DFT results

Formula; Space group; System; Functional; Calculated bandgap energy [eV]
LaYTa₂O₈; C2, #5; -; HSE06@PBE; 5.9
La₃Y₂LuO₉; P3m1, #156; -; HSE12s; 5.2
In4Al2NAs5; P3m1; -2% biaxial strain in the (0001) plane; HSE06; 0.0
GaAl₄As₄Sb; Imm2, #44; -; HSE06; 1.6
Ru₄Rh₃; I4/mmm, #139; -; r2SCAN; 0.0
C₂N₂O₆S₂; C2/c, #15; at 6 gigapascals; HISS; 6.0
W₃MoO₁₂; Pmmm, #47; (010)-plane biaxial strain: +0.8%; HSE06@PBE; 1.9
LaLu₅IrS₂; Amm2, #38; -; MS-PBEl; 0.0